Calculated properties

At the r2SCAN meta-GGA level, Pca2₁ Hf0.5Zr0.5O2 with 6.25% Ga on cation sites, compensated by vacancies on 1.56% of O sites ((001) film, ε_xx = ε_yy = -1%, single SQS cell (Hf15Zr15Ga2O63)) (remark: not checked against measurements) shows an average clamped static dielectric constant of 24.3, an ε_⊥ (static, normal to the film plane, fixed strain) of 28.1, a mean optical dielectric constant of 4.82, an ε_aa(0) at fixed strain, a being the long axis of 20.1, a clamped static relative permittivity along b of 24.5 and a clamped static relative permittivity along the polar axis c of 28.1.

At the ωB97M-V//ωB97X-D3(BJ) level, the gas-phase reaction Hf(CH3)2Cp2 + SiH3OH → Hf(OSiH3)(CH3)Cp2 + CH4 (second reactant: a molecular model of a lone silanol, in its smallest model; surface modeled: silica) (remark: not checked against measurements) shows an activation enthalpy ΔH‡ at 298 K for the singlet pathway from isolated reactants of 13.5 kJ/mol.

According to HSE06 on r²SCAN geometries, an In atom (neighbours O at 2.09, 2.15, 2.18 and 2.20 Å; nearest metal Ga at 3.23 Å; 1.9 Å from the defect) with the most spin in its sphere at an O vacancy (charge +1; the missing O was bonded to 1 In and 2 Ga; nearest metals In at 1.9 Å, Ga at 1.9 Å, Ga at 2.3 Å, Ga at 3.1 Å and Ga at 3.7 Å) in amorphous In-Ga oxide (In:Ga = 1:2) (remark: a learned potential made the glass; this form is never the stable one in HSE06) has a s-orbital spin population in the atom's PAW sphere of 0.085 electrons, a p contribution to the atom's net spin in its projector augmented-wave (PAW) sphere of 0.054 electrons and a n_d↑ − n_d↓ in the atom's PAW sphere of 0.015 electrons.

According to r²SCAN-D4//ωB97X-D3(BJ), the gas-phase dissociative electron attachment e⁻ + BCl2(NHMe) → BCl(NHMe)⁻ + Cl (remark: not checked against measurements) has a thermochemical threshold E_th(0 K) of 4.57 eV.

According to rev-vdW-DF2, SiH2I2* on tetragonal MoSi2(110) (Mo/Si termination) has a shortest I-Mo distance (adsorbate I, surface Mo) of 2.87 Å, a shortest Si-Mo distance (adsorbate Si, surface Mo) of 2.46 Å, a minimum Si-Si bond length between adsorbate and surface of 2.78 Å, a shortest H-Mo distance (adsorbate H, surface Mo) of 1.78 Å, a longest I–Si bond in the adsorbed species of 2.81 Å and a longest Si–H bond in the adsorbed species of 1.87 Å.

At the r²SCAN+rVV10 level, an inhibitor layer of ethanol (bound by EtOH + OH* → C2H5O* + H2O) on amorphous Al2O3 with 7.2 OH per nm² (1.11 nm² cell) (remark: this method missed its lab check on layers' densities and losses; one patch of a glass that a learned potential made; the slab has a lower form) shows a ΔE_rxn per added molecule, 5.4 → 6.3 nm⁻² of 0.41 eV.

According to DFT-LDA, monoclinic Hf0.5Zr0.5O2, space group P21/c, doped with beryllium (6.25% of cation sites) and containing 3.12% compensating oxygen vacancies (fully relaxed, single Hf15Zr15Be2O62 SQS) has an average clamped static dielectric constant of 17.0, a smallest principal component of the clamped static dielectric tensor of 14.6, an intermediate principal component of the static permittivity tensor (clamped) of 17.6 and a maximum principal static dielectric constant, strain-clamped of 18.9.

At the harmonic transition-state theory on optB88-vdW//rev-vdW-DF2 level, SiCl2OC(CH3)(CHC(CH3)(O))(a) fragmentation to acac(a) + SiCl2(a) on (110)-oriented CsCl-type RuSi with Ru and Si in the terminating layer (acac: acetylacetonate) (remark: the same calculation in rev-vdW-DF2 missed its lab check on barriers) shows a decadic logarithm of the forward rate coefficient in s⁻¹ at 200 °C of 1.3, a decadic logarithm of the forward rate coefficient in s⁻¹ at 300 °C of 3.3, a decadic logarithm of the forward rate coefficient in s⁻¹ at 400 °C of 4.7 and a log10 k_b (s⁻¹ per site, unit coverages) at 300 °C of 7.9.